First-principles data

Crystal; Space group; Method; Voigt–Reuss–Hill shear modulus [GPa]; VRH-averaged elastic modulus E [GPa]; Poisson's ratio (Voigt–Reuss–Hill average); Vickers hardness (empirical model) [GPa]; Longitudinal wave speed cL in a polycrystal [km s⁻¹]; Polycrystalline transverse sound velocity [km s⁻¹]
orthorhombic GaIn4N5; #44; PET-OMat-S+D3(BJ) (machine-learned potential); 62.62; 162.4; 0.297; 9.456; 5.683; 3.056